At the r²SCAN+rVV10 level, Ba₂H₂KN in P3̄m1, No. 164 shows an E_form of -0.6 eV/atom.

According to r2SCAN, BCl₄Tl in I4₁/a, No. 88 has an average volume per atom of 27 Å³/atom.